First-principles data

Task: estimate the mBJ result for SnO2 in P6_222.
Answer: electron effective mass 0.45 m_e
As measured, SnO2 (P42/mnm) has an electron mass of 0.3 m_e (density-of-states).